First-principles data

Formula & Method & Nearest-neighbour Nb_ads–Si_surf distance [Å] & Shortest bond between an Nb atom of the adsorbate and an Nb atom of the surface [Å] & Nearest-neighbour N_ads–Si_surf distance [Å] & d$_{max}$(Nb-N) within the adsorbate [Å] & d$_{max}$(C-N) within the adsorbate [Å] \\
\hline
Nb(N(CH3)2)3 adsorbed on Si-terminated NbSi2(10-12) & rev-vdW-DF2 & 2.54 & 3.22 & 1.82 & 2.58 & 1.48 \\